DFT results

Compound & Symmetry & System & Theory & Result & experimental value \\
\hline
Mg3Nb6O11 & P-3m1 & - & the study of doping limits (r2SCAN, against HSE06's band edges) & p-type doping limit above the valence-band top -0.41 eV; n-type doping limit below the conduction-band bottom -0.40 eV & - \\
K$_4$Ti$_3$S$_{14}$ & C2/c & - & a fit to the RPA's screening (on r2SCAN's bands) & inverse range of the screening 1.21 Å⁻¹ & - \\
LiBa$_{24}$Sb$_6$I$_{29}$ & Cm & (201)-oriented surface & r2SCAN & surface energy 0.15 J/m² & - \\
Na$_3$GaO$_2$(O$_2$) & P-1 & - & r2SCAN & density 3.10 g/cm³; cohesive energy 3.69 eV/atom & - \\
TiVO3(PO4) & P4/n & - & HSE06 & magnetic moment 0.00 μB per atom & - \\
NiAl2O4 & Imma & - & r2SCAN & formation energy -2.71 eV per atom & NiAl2O4 (Fd-3m): formation enthalpy -1915.9 kJ/mol (298 K) \\
GeMoO5 & P4/n & - & r2SCAN & magnetic moment 0.00 μB per atom & - \\
TiRuIrAl & Pmma & - & r2SCAN & volume 13.9 Å³ per atom & - \\